When ScZrN2 (R-3m) is calculated with PBEsol, the ρ is 5.94 g cm⁻³, the E_hull (compound itself excluded from the hull) is 38 meV per atom and the density of states at the Fermi level is 0.21 per eV per atom. We ran r2SCAN+rVV10 on Cu2Ga2SeS3 (C2) and found that its bulk modulus is 85 GPa. We ran r2SCAN+rVV10 on ZnIn2O2F4 (P4_2/mnm) and found that its shear modulus is 36 GPa and its Young's modulus (Y) is 99 GPa. When the (201) surface plane of AgIr3O8 (Cmmm) is calculated with r2SCAN, the E_vac − E_F is 6.18 eV. We ran Meep, on r2SCAN on Ru2Os4Ir (P6_3/mmc) and found that its wire-grid PER at 365 nm is 41.4 dB and its 365 nm transmittance as a wire-grid polarizer is 68 %. When the (102) surface plane of Hg3Be4Te7 (C2) is calculated with r2SCAN, the γ_surf is 0.26 J m⁻². We ran r2SCAN+rVV10 on La3BiS6 (R-3) and found that its V/N is 29.4 Å³ per atom. We ran r2SCAN on Mg5SeS4 (I4/mmm) and found that its E_form is -1.62 eV atom⁻¹. When Fe2TiO5 (Cc) is calculated with HSE06, on the structure from r2SCAN+U, the ε_∞ is 5.68. When AgTe4 (C2) (temperature: 600, bands: hse06, carriers: electrons, doping: 19) is calculated with r2SCAN's bands fitted to HSE06's (with spin-orbit coupling), the SOC-included HSE06 gap of the input bands is 0.56 eV. We ran phonons at Γ and the response to a field (r2SCAN) on spinel CdGa2O4 (Fd-3m) (temperature: 300, bands: hse06, carriers: electrons, doping: 19) and found that its ε_s (AMSET input) is 11.1 and its effective POP energy is 70 meV. When Sc2TcAu (P4/mmm) is calculated with r2SCAN, the shear modulus is 44 GPa and the Young's modulus (Y) is 119 GPa. When the (061) surface of YPdSi2 (Cmcm) is calculated with r2SCAN+rVV10, the γ_surf is 1.39 J m⁻². When YNi2 (Fd-3m) is calculated with r2SCAN, the shear modulus is 51 GPa and the Young's modulus (Y) is 135 GPa. When the (010) surface of Bi2MnTiO6 (P1) is calculated with r2SCAN+U (remark: perhaps lowered by a distortion), the γ_surf is 0.70 J m⁻². We ran r2SCAN on Nb5Ni2B5 (Cmcm) and found that its magnetization M is 0.00 μB/atom. We ran r2SCAN on MnCo3 (Fm-3m) and found that its shear modulus is 103 GPa and its Young's modulus (Y) is 260 GPa. We ran r2SCAN, from the optical spectrum on Ag3Br (Pmma) and found that its plasma frequency of the conduction electrons is 3.52 eV. We ran r2SCAN on the (211) surface plane of CoNi3Be4 (Im-3m) (no spin) and found that its γ_surf is 3.24 J m⁻². When SmMoO3 (R-3) is calculated with r2SCAN+U (remark: without scattering by spins), the κ_ph,a (300 K, r2SCAN+U BTE) is 6.08 W m⁻¹ K⁻¹, the r2SCAN+U phonon thermal conductivity in the b direction at 300 K from the Boltzmann transport equation is 6.08 W m⁻¹ K⁻¹, the phonon thermal conductivity in the c direction at 300 K from the BTE with r2SCAN+U force constants is 7.21 W m⁻¹ K⁻¹, the largest eigenvalue of κ_lat (r2SCAN+U, phonon BTE, T = 300 K) is 7.21 W m⁻¹ K⁻¹ and the directionally averaged isotopically pure lattice thermal conductivity κ_lat at 300 K from the Boltzmann transport equation with r²SCAN+U is 6.56 W m⁻¹ K⁻¹. When BiSbTe4 (P3m1) (temperature: 600, bands: hse06, carriers: holes, doping: 19) is calculated with AMSET without the carriers' screening of phonons (r2SCAN's bands fitted to HSE06's, with spin-orbit coupling), the S (AMSET, p = 10¹⁹ cm⁻³, T = 600 K) is -142 μV K⁻¹, the AMSET-calculated p-type power factor maximized over carrier concentration at 600 K is 8.1 μW/(cm K²), the (S²σ)_max for hole doping along the highest-PF axis (AMSET, T = 600 K) is 12.0 μW/(cm K²), the AMSET p-type PF_best/PF_worst at 600 K and the optimal doping for the best axis is 29.1 and the maximum p-type thermoelectric figure of merit at 600 K (assumed κ_L) is 0.30. When c-trizirconium tetranitride (I-43d) is calculated with HSE06, the calculated direct band gap is 1.56 eV, the calculated band gap with SOC is 1.52 eV, the ρ is 7.16 g cm⁻³ and the E_hull (compound itself excluded from the hull) is 58 meV per atom. When it is measured, the band gap is 1.6 eV (cubic Th3P4 type, direct; spectroscopy combined with theory, soft X-ray spectroscopy), the band gap is 1.6 eV (cubic (c-Zr3N4)) and the density is 7.15 g/cm³ (cubic (c-Zr3N4)). We ran HSE06 on PbPd3O8 (Pm) and found that its calculated direct band gap is 1.94 eV. When β-Al2TiO5 (Cmcm) is calculated with r2SCAN, the ρ is 3.72 g cm⁻³, the E_hull (compound itself excluded from the hull) is 23 meV per atom and the cohesive energy is 6.55 eV atom⁻¹. In experiments on Al2TiO5 (Cmcm), the density is 3.73 g/cm³ (tielite (pseudobrookite type)).